FeSiP6 [C2/m]; r2SCAN meta-GGA; volume per atom 15 A^3/atom
Co5Ni7 [Cmmm]; r2SCAN meta-GGA; magnetic moment per atom 1.2 μ_B/atom
Cd2ZnTe3 [Cc]; G0W0 with spin-orbit coupling; theoretical Eg 1.7 eV
Pd6AuAl [I4_1/amd]; r2SCAN meta-GGA; bulk elastic modulus 181 GPa
RaHf3V8O24 [P-1]; HSE06 hybrid DFT (remark: the magnetic order is undecided); magnetic moment per atom 0.2 μ_B/atom
LiBTeO5(22-1) slab [Cc]; r2SCAN meta-GGA (remark: may be polar); E_surf 1.1 J/m2
Zr2Si2SbTe [P4/nmm]; r2SCAN meta-GGA; shear modulus G 69 GPa; modulus of elasticity in tension 169 GPa
L12 Ni3Ge(111) slab; r2SCAN meta-GGA; adsorption energy of intact H2O (r²SCAN) -0.35 eV
Ag2HgSnS4 [I-4]; r2SCAN+rVV10; calculated density 5.65 g/cc; decomposition energy (negative if stable) 16 meV atom⁻¹; atomization energy per atom 3.15 eV/atom; vs experiment: Ag2HgSnS4 (orthorhombic): density 5.774 g/cm³ (calculated from lattice parameters, X-ray)
Li2MgCl4 [P4122]; a search for hops corrected in HSE06 (with a learned potential, which alone relaxed some or all structures); Em(V_Mg) along the lowest-barrier path (HSE06) 0.85 eV
inverse spinel magnesium ferrite(211) slab [Imma]; r2SCAN meta-GGA (remark: may be polar); E_surf 1.6 J/m2
lead sesquioxide (Pb2O3) [R-3]; r2SCANh; magnetic moment per atom 0.0 μ_B/atom